{"formula": "amorphous SiO2 with 4.1 Si-CH3 groups/nm²", "case": "Cl atom (bonded to Si of the surface) of reacted BCl3 (split into CH3BCl2 (with CH3 from the slab, with no bond to the surface) and Cl (on Si)), 0.69 nm⁻² coverage", "xc": "r²SCAN ΔSCF on r²SCAN+rVV10 geometries", "remark": "not checked against measurements; one small patch, and a learned potential made the glass; other products may be lower", "Cl 2p3/2 core-electron binding energy shift (ΔCEBE) relative to Cl bound to B in an isolated BCl3 molecule [eV]": -1.99, "initial-state term of ΔEB(Cl 2p3/2) relative to Cl attached to B in BCl3 gas [eV]": -1.03, "screening contribution to the Cl 2p3/2 binding energy shift with respect to Cl bound to B in gaseous BCl3 [eV]": -0.96}
{"formula": "CH3NCH2 adsorbed on the (10-12) facet of TaSi2 with Si as the terminating layer", "xc": "r²SCAN+rVV10//rev-vdW-DF2", "remark": "the same calculation in rev-vdW-DF2 missed its lab check on binding energies", "free energy of adsorption with harmonic vibrational contributions at 200 °C and 10 Pa [eV]": -0.67, "free energy of adsorption with harmonic vibrational contributions at 300 °C and 10 Pa [eV]": -0.39, "free energy of adsorption with harmonic vibrational contributions at 400 °C and 10 Pa [eV]": -0.11}
{"formula": "antimony-doped Hf0.5Zr0.5O2, monoclinic P21/c polymorph, 12.5% cation-site substitution, 3.12% of O sites vacant as compensation", "case": "relaxed lattice parameters and positions (zero stress), one Hf14Zr14Sb4O62 SQS, no configurational averaging", "xc": "PBEsol", "remark": "not checked against measurements", "calculated band gap (counting any defect levels) [eV]": 2.08}
{"formula": "non-polar orthorhombic (Pbcn) Hf0.5Zr0.5O2 with Pb on 3.12% of the cation sites and compensating vacancies on 1.56% of the O sites", "case": "stress-free, one quasi-random Zr16Hf15PbO63 cell", "xc": "HSE06 on r²SCAN+rVV10 geometries", "remark": "not checked against measurements", "calculated band gap (counting any defect levels) [eV]": 4.55}
{"formula": "Si2 surface species on an MoSi2(112) slab (tetragonal, Si-terminated)", "xc": "rev-vdW-DF2", "remark": "the surface itself rearranges", "shortest adsorbate-surface Si-Si bond length [Å]": 2.32, "minimum adsorbate–surface Si–Mo distance [Å]": 2.75, "silicon–silicon bond length in the adsorbate [Å]": 2.41}
{"formula": "cubic AsIn", "sg": "No. 216", "case": "CTB on (111), rotation twin, p = 10×10²⁰ cm⁻³", "xc": "LDA on r²SCAN geometries", "remark": "not checked against measurements", "fault energy per unit area [mJ/m²]": 17.4}
{"formula": "Si on the Ni sublattice at the Σ5 (310)[001] symmetric tilt GB of NiSi2 with the fluorite structure", "case": "a single antisite in a boundary cell of area 0.92 nm²", "xc": "PBEsol", "remark": "not checked against measurements; the fracture surfaces are metastable; the cut leaves faces that lie above the crystal's plain ones", "Rice-Wang Δ(2γ_int) per antisite atom, negative if embrittling, with the antisite atom at its most stable site on either fracture surface [eV]": -0.85}
{"formula": "bixbyite In2O3", "case": "Cu atom occupying an In lattice site, charge 0, spin 1, on the In site with 6 O at a mean 2.18 Å, about S6 symmetry, nucleus: In with 6 O at 2.13 to 2.24 Å, 3.81 Å from the atom with the most spin, mean of 6 alike", "xc": "r²SCAN on HSE06 geometries", "remark": "the sign means little, as η is near 1", "e²Qq/h of ¹¹⁵In [MHz]": 110}
{"formula": "Si substituting for Ir at the metastable form of the coincidence interface of IrAl(110) with O-terminated α-quartz SiO2(0001)", "case": "on the most strongly compressed Ir site, 1.27 nm²/solute, 10:6 matched surface cells, rotated 0°, SiO2 strained by 1.4%/-0.6%", "xc": "r2SCAN", "remark": "not checked against measurements; an idealized interface, with no sites tried inside the SiO2; the partner has distorted; the clean interface may be only metastable; the host has moments that may be an artifact", "segregation energy from substitutional solution in the IrAl bulk (negative when the solute is bound) [eV]": -3.04}
{"formula": "Ga2O3 in the amorphous state", "case": "Ga atom (neighbours O at 1.87, 1.89, 1.89 and 2.01 Å; nearest metal Ga at 2.86 Å; 1.73 Å from the defect) at an O vacancy (charge +1; the missing O was bonded to 3 Ga; nearest metals Ga at 1.7 Å, Ga at 1.9 Å, Ga at 2.4 Å, Ga at 3.3 Å and Ga at 3.6 Å)", "xc": "r2SCAN", "remark": "a learned potential made the glass; this form is never the stable one in HSE06", "site-projected s spin magnetisation (PAW sphere) [electrons]": 0.051, "spin-up minus spin-down p occupancy of the atom's PAW sphere [electrons]": 0.054, "l = 2 spin population in the atom's PAW augmentation sphere [electrons]": 0.014}
{"formula": "rutile O2Ti", "sg": "No. 136", "case": "W atom occupying a Ti lattice site, charge +1, spin 1/2, about D2h symmetry, nucleus: Ti with 6 O at 1.94 to 2.00 Å, 3.6 Å from the atom with the most spin, mean of 4 alike", "xc": "r²SCAN on HSE06 geometries", "remark": "not checked against measurements", "e²qQ/h of ⁴⁷Ti [MHz]": -16.8}
{"formula": "BN", "sg": "F-43m", "case": "interstitial P", "xc": "HSE06", "remark": "a lower state may be missing; a further charge may be stable; this method missed its lab check", "minimum stable charge q_min [e]": -1}